Simulation summary

compound, symmetry, theory, "E_mix (ref. InAs and InSb, both F-43m) [meV atom⁻¹]"
In4Sb3As, No. 215, PBE+D3(BJ), 14.88